{"compound": "Pb₂SSe", "space_group": "R-3m", "system": "neutral vacant Pb site, 28-atom supercell, referenced to the pure elements", "method": "PBE", "remark": "doubtful", "defect formation energy [eV]": 2.36}
{"compound": "Ga₃AlP₄", "space_group": "P3m1", "system": "neutral Al antisite on the Ga site (site 3 of 3), 32-atom supercell, referenced to the pure elements", "method": "PBE", "defect formation energy [eV]": -0.45}
{"compound": "InGaMgO4", "space_group": "R3m", "system": "neutral In-on-Ga antisite, 28-atom cell, from the pure elements", "method": "PBE", "defect formation energy [eV]": 1.32}
{"compound": "InGa5As2Sb4", "space_group": "P3m1", "system": "neutral Sb vacancy (site 4 of 4), 36-atom cell, from the pure elements", "method": "LDA", "remark": "doubtful", "defect formation energy [eV]": 2.75}
{"compound": "BaSnF4", "system": "neutral Sn vacancy in a sheet, 24-atom cell, from the pure elements", "method": "MACE-MPA-0 (machine-learned potential)", "defect formation energy [eV]": 3.52}
{"compound": "CaGaGeH", "space_group": "P3m1", "system": "neutral interstitial H, 36-atom supercell, referenced to the pure elements", "method": "LAK", "remark": "doubtful: it includes the strain energy of another functional's geometry", "defect formation energy [eV]": 1.44}
{"compound": "Ge₅SnN₈", "space_group": "Pm", "system": "neutral vacant Ge site (site 1 of 5), 28-atom supercell, referenced to the pure elements", "method": "PET-OMat-S (machine-learned potential)", "defect formation energy [eV]": 8.64}
{"compound": "Ga₁₃C₂", "space_group": "R-3m", "system": "neutral vacant Ga site (next to 6 Ga), Ga-rich limit, 30-atom supercell", "method": "PET-OMat-S (machine-learned potential)", "defect formation energy [eV]": 1.53}
{"compound": "SrMg₂Bi₂", "space_group": "P-3m1", "system": "neutral vacant Mg site, 30-atom supercell, referenced to the pure elements", "method": "PBE+D3", "remark": "doubtful: it includes the strain energy of another functional's geometry", "defect formation energy [eV]": 2.04}
{"compound": "BiSbAs₂O₁₀", "space_group": "P-1", "system": "neutral Sb antisite on the As site, 28-atom supercell, referenced to the pure elements", "method": "SCAN", "remark": "doubtful: it includes the strain energy of another functional's geometry", "defect formation energy [eV]": 0.53}
{"compound": "KFe2As2", "space_group": "I4/mmm", "system": "neutral As vacancy, 25-atom cell, from the pure elements", "method": "LDA", "defect formation energy [eV]": 3.14}
{"compound": "polar orthorhombic hafnium dioxide", "space_group": "Pca2₁", "system": "neutral vacant O site (4-fold site), Hf-rich limit, 24-atom supercell", "method": "SevenNet-l3i5+D3(BJ) (machine-learned potential)", "defect formation energy [eV]": 1.64}
{"compound": "MoWS₃Se", "space_group": "P3m1", "system": "neutral vacant Mo site (next to 3 S and 3 Se), 36-atom supercell, referenced to the pure elements", "method": "PET-OMat-S+D3(BJ) (machine-learned potential)", "defect formation energy [eV]": 5.32}
{"compound": "Re₂C", "space_group": "P6₃/mmc", "system": "neutral C antisite on the Re site, Re-rich limit, 24-atom supercell", "method": "SevenNet-l3i5 (machine-learned potential)", "defect formation energy [eV]": 4.72}
{"compound": "La₄InSnGe₄", "space_group": "P4/m", "system": "neutral vacant Ge site, 30-atom supercell, referenced to the pure elements", "method": "optB88-vdW", "remark": "doubtful: it includes the strain energy of another functional's geometry", "defect formation energy [eV]": 1.30}
{"compound": "InGaPSb", "space_group": "P3m1", "system": "neutral P-on-In antisite, under -2.4% of biaxial strain in the (0001) plane (on the ordered crystal's own axes), 36-atom cell, from the pure elements", "method": "LDA", "remark": "doubtful: it includes the strain energy of another functional's geometry", "defect formation energy [eV]": 2.19}